Computed values

amorphous InGaZnO4 (a-InGaZnO4), Zn atom (neighbours O at 1.86, 1.88 and 1.98 Å; nearest metal Zn at 2.89 Å; 2.18 Å from the defect) at an O vacancy (charge +1; the missing O was bonded to 2 In, 1 Ga and 1 Zn; nearest metals Zn at 2.2 Å, In at 2.2 Å, In at 2.4 Å, Ga at 2.8 Å and Zn at 3.2 Å)
functional: HSE06 on r2SCAN geometries
remark: a learned potential made the glass; it may ionize in a larger cell; this form is never the stable one in HSE06
s-orbital spin population in the atom's PAW sphere: 0.009 electrons
atomic p spin population (PAW sphere): 0.011 electrons
d-orbital spin population in the atom's PAW sphere: 0.008 electrons